When the Rhᵢ defect in β-silicon nitride (in the q = -1 charge state) is calculated with DFT-r2SCAN (remark: such values missed their lab check), the initial-state N 1s core-level shift ΔE_B with respect to the perfect crystal for the atom at 4.2 Å from the defect centre is -0.58 eV.